Task: estimate the HSE06 result for oxygen-site selenium in bixbyite indium oxide (No. 206) (net spin 1 μB at charge +5 and 0 μB at charge +4) (remark: it has rearranged away from the named sites; one charge is never the lowest (negative U); an unsure charge correction; such energies were too low in their lab check).
Answer: vertical emission energy if radiative (electron capture at charge +5) 1.48 eV

Q: What does DD-r²SCAN give for a defect pair of a carbon vacancy defect and silicon-site vanadium in 4H-silicon carbide (No. 186) (on the hexagonal site of C and the hexagonal site of Si, net spin 1 μB at charge +2 and 2 μB at charge +1, in a metastable form at charge +2) (remark: such values missed their lab check)?
A: The vertical emission energy if radiative (electron capture at charge +2) is 2.94 eV and the vertical photoionization energy (hole release from charge +2) is 0.57 eV.

Q: What does HISS give for the vacancy-calcium pair (Vac_Ga–Ca_Ga) in β-gallium oxide (on the Ga site with 4 O neighbours at a mean 1.84 Å and the Ga site with 6 O neighbours at a mean 2.00 Å, net spin 1 μB at charge +1 and 2 μB at charge 0) (remark: the same atoms are lower as another defect; the spin is unsure; may be a broken-symmetry spin state; the host also self-traps holes; such values missed their lab check)?
A: The vertical emission energy if radiative (hole capture at charge 0) is 0.28 eV and the vertical photoionization energy (hole release from charge +1) is 3.21 eV.

Q: What does r2SCAN give for Sr on Al's site in wurtzite AlN (P63mc) (net spin 1 μB at charge 0 and 0 μB at charge -1) (remark: such energies were too low in their lab check)?
A: The vertical emission energy if radiative (electron capture at charge 0) is 3.33 eV, the vertical photoionization energy (electron release from charge -1) is 4.52 eV, the vertical emission energy if radiative (hole capture at charge -1) is 0.39 eV and the vertical photoionization energy (hole release from charge 0) is 1.58 eV.